{"compound": "a free-standing (110) film of 5 cation layers cut from tetragonal (P42/nmc) Hf0.5Zr0.5O2", "system": "indexed on a 3.6 × 3.6 × 5.2 Å cell, Hf and Zr in alternate planes, bare", "method": "r²SCAN+rVV10", "remark": "not checked against measurements; the film left that phase as it relaxed, and what it became depends on the search", "average metal–oxygen bond distance for O bonded to 2 cations on the side with the lower vacuum level [Å]": 2.03, "average Bader charge of O bonded to 2 cations at the surface with the lower vacuum level [e]": -1.27, "average metal–oxygen bond distance for O bonded to 3 cations on the side with the lower vacuum level [Å]": 2.06, "average Bader charge of O bonded to 3 cations at the surface with the lower vacuum level [e]": -1.28, "average metal–oxygen bond distance for O bonded to 4 cations on the side with the lower vacuum level [Å]": 2.24, "average Bader charge of O bonded to 4 cations at the surface with the lower vacuum level [e]": -1.37}
{"compound": "isolated slab with 5 metal-atom layers built from bulk Fm-3m ZrO2 in the (100) orientation", "system": "bare surfaces, constrained to its original symmetry", "method": "r²SCAN+rVV10", "remark": "not checked against measurements; keeps its phase only while its symmetry is held", "mean cation–O bond length for 2-coordinate O at the surface [Å]": 2.04, "mean QTAIM charge of surface O with 2 nearest-neighbour cations [e]": -1.26, "mean cation–O bond length for 4-coordinate O at the surface [Å]": 2.24, "mean QTAIM charge of surface O with 4 nearest-neighbour cations [e]": -1.35}
{"compound": "a free-standing (101) film of 5 cation layers cut from polar orthorhombic (Pmn21) HfO2", "system": "indexed on a 3.4 × 5.1 × 3.8 Å cell, bare, faces named by its polarization as cut", "method": "r²SCAN+rVV10", "remark": "not checked against measurements; the film left that phase as it relaxed, and what it became depends on the search", "⟨dM–O⟩ for μ_2-O at the positive polar surface [Å]": 2.02, "average Bader charge of 2-fold coordinated O on the positive polar surface [e]": -1.27, "⟨dM–O⟩ for μ_3-O at the positive polar surface [Å]": 2.05, "average Bader charge of 3-fold coordinated O on the positive polar surface [e]": -1.28, "⟨dM–O⟩ for μ_4-O at the positive polar surface [Å]": 2.23, "average Bader charge of 4-fold coordinated O on the positive polar surface [e]": -1.36}